DFT results

DFT-PBEsol run on BeInF₃ [Pnma], compare: mixture finished: DFT energy gap at the PBEsol level = 2.79 eV
DFT-PBEsol run on LaCo2Ga8 [Pbam], compare: mixture finished: DFT energy gap at the PBEsol level = 0.00 eV
DFT-PBEsol run on Ba₅Ta₂O₁₀ [C2], compare: mixture finished: DFT energy gap at the PBEsol level = 2.80 eV
DFT-PBEsol run on Cu₃Te₂ [P4/nmm], compare: elements finished: DFT energy gap at the PBEsol level = 0.00 eV
DFT-PBEsol run on Te2I [P4/nmm], compare: structure finished: DFT energy gap at the PBEsol level = 0.00 eV [experiment: Te2I (phase not stated): band gap = 0.69 eV (single crystal, thermal gap from conductivity, electrical conductivity vs temperature)]